Calculated properties

According to HSE06 on r2SCAN+rVV10 geometries, monoclinic HfO2 of space group P21/c doped with La (3.12% of cation sites) and Sc (3.12% of cation sites), compensated by vacancies on 1.56% of O sites (stress-free, one quasi-random Hf30LaScO63 cell) (remark: not checked against measurements) has a calculated bandgap energy (counting any defect levels) of 5.05 eV.
According to ωB97M-V//ωB97X-D3(BJ), the gas-phase protolysis Rh(Me-amd)(CO)2 + HCl → RhCl(CO)2 + HMe-amd (HMe-amd: N,N'-dimethylacetamidine, Me-amd: N,N'-dimethylacetamidinate) has a quantum tunnelling correction factor at 100 °C from the Eckart model for the highest transition state of 1, a quantum tunnelling correction factor at 200 °C from the Eckart model for the highest transition state of 1, a quantum tunnelling correction factor at 300 °C from the Eckart model for the highest transition state of 1 and a quantum tunnelling correction factor at 400 °C from the Eckart model for the highest transition state of 1.
At the PBE0-D3(BJ) on r2SCAN+rVV10 geometries level, the reaction Si-C + HF → Si-F + H-C of one molecule with one Si-C bond in amorphous SiOCN (hydrogen content 11 at.%, cell composition Si40O40N18C10H14) (at one 1.88 Å bond picked as typical, with the attacked Si bonded to 2 O, 1 N and 1 C, and the leaving C to 2 H and 2 Si at angles of 106°, 106° and 129° to the bond) (remark: the same calculation in r2SCAN+rVV10 missed its lab check on reaction energies; the glass is a bond-switching model) shows a ΔE_rxn (vs. free molecule + empty glass, negative = favourable) of -0.36 eV.
According to r2SCAN meta-GGA, a substitutional erbium impurity at the silicon site in ordered Ge0.25Si0.75 in P-4m2, no. 115 (an ordered alloy, on the 2g site with 2 Si + 2 Ge neighbours at a mean 2.38 Å) (remark: may be far off, from a poor partition) has a Bader charge of the Er atom in charge state +1 of 1.51 e, a Bader charge of the Er atom in charge state 0 of 1.48 e and a Bader charge of the Er atom in charge state -1 of 1.61 e.
According to ωB97M-V//ωB97X-D3(BJ), the gas-phase ion-pair formation e⁻ + GeEt → Ge⁻ + C2H5⁺ + e⁻ (remark: not checked against measurements) has a thermochemical reaction threshold ΔE(0 K) of 9.26 eV.
According to ωB97M-V/SMD//B3LYP-D4 with 12 explicit outer waters, the aqueous half-reaction [Sn(C6H4O2)(OH)2(H2O)2] + 2 e⁻ ⇌ [Sn(C6H4O2)(OH)2]²⁻ + 2 H2O (ligand, in any protonation state: catecholate) (remark: the method's mean absolute error on like measurements is 0.19 V) has a standard electrode potential vs SHE of -0.55 V.
At the HSE06 hybrid DFT level, an oxygen vacancy in ZnO (charge +1, spin 1/2, about C3v symmetry, nucleus: Zn with 4 O at 1.96 to 1.97 Å, 3.25 Å from the atom with the most spin) (remark: this charge is never the stable one) shows a ⁶⁷Zn quadrupolar coupling constant CQ of -1.42 MHz, a η of 0.00, a Voronoi atomic spin population ρ of 0.004 electrons, a s-orbital spin population in the atom's PAW sphere of -0.001 electrons and an integrated p spin density inside the atomic PAW sphere of -0.001 electrons.
According to rev-vdW-DF2, MoCl5* → MoCl4* + Cl* on Mo(110) precovered with 5.3 Cl/nm² (1.12 nm² cell) (remark: this method missed its lab check on clean surfaces' barriers; the layer rearranges into a higher form than its reference, and a lower one may exist; the barrier may be too low, as DFT didn't follow the whole path) has an ETS relative to the gas-phase reactant of -4.35 eV.
At the r2SCAN meta-GGA level, a substitutional arsenic impurity at the hafnium site in baddeleyite-type HfO2 shows a Bader charge of the As atom in charge state +1 of 2.76 e and a Bader charge of the As atom in charge state -1 of 1.87 e.
At the transition-state theory on RPBE with r2SCAN+rVV10's prefactor level, one adsorbed Pt atom on an Ir(111) substrate (remark: the same calculation in r2SCAN+rVV10 missed its lab check on barriers) shows a hopping rate per path in the easiest direction at 25 °C of 1.1e+08 s⁻¹, a hopping rate per path in the easiest direction at 100 °C of 7.6e+08 s⁻¹, a hopping rate per path in the easiest direction at 250 °C of 6.9e+09 s⁻¹ and a hopping rate per path in the easiest direction at 400 °C of 2.3e+10 s⁻¹.
At the r2SCAN meta-GGA level, an O atom (bonded to 3 In and 1 Ga; 3.48 Å from the defect) at interstitial H (charge -1; as a hydroxyl; nearest metals Ga at 2.6 Å, In at 2.6 Å, In at 2.6 Å, In at 2.7 Å and In at 3.2 Å) in amorphous In-Ga oxide (In:Ga = 1:1) (remark: such values missed their lab check; a learned potential made the glass; it may ionize in a larger cell; metals trap two of the electrons, and in HSE06 such forms are almost never as stable as charge +1) shows a C_Q (e²qQ/h) of ¹⁷O of 2.94 MHz and a quadrupole asymmetry parameter η of 0.47.
According to RPBE on r2SCAN geometries, an extra Hf atom in amorphous TiN (relaxed from the largest voids, mean over sites) (remark: not checked against measurements; a learned potential made the glass; the glass settled further at some sites) has a solution energy referenced to bulk Hf of -0.55 eV.
At the r2SCAN-D4//PBE0-D3(BJ) level, the gas-phase reaction IrHBr2 → IrBr + HBr (remark: not checked against measurements; the saddle lies below the separated products) shows a one-step enthalpy of the transition state relative to the reactants at 298 K of 173.5 kJ/mol.
At the ωB97M-V//ωB97X-D3(BJ) level, the gas-phase dissociation Ir(Me-amd) → Ir + Me-amd (Me-amd: N,N'-dimethylacetamidinato) (remark: not checked against measurements; includes a large, rough spin-orbit shift) shows a bond dissociation energy at 0 K of 2.92 eV.
According to rev-vdW-DF2, the reaction acac* → CH3C(O)CHC(CH2)O* + H* on Ni/Si-terminated NiSi(010) (axes b < a < c) (acac: acetylacetonate) (remark: this method missed its lab check) has an intrinsic activation energy of the surface step, from the adsorbed reactant of 1.08 eV.
At the r2SCAN+rVV10 level, the reaction Ge2H6(g) → GeH3* + GeH3* (dissociative adsorption) at the two atoms of one dimer (bare Ge and bare Ge) on H-passivated Si0.5Ge0.5(001)-2×1, except at the reaction site, pseudomorphic to Si with −2.0% in-plane strain (2.36 nm² cell) (remark: not checked against measurements; one random arrangement of the alloy; other bonds change too; the product isn't quite the equation's) shows a reaction energy ΔE, separated reactants → product of -0.77 eV.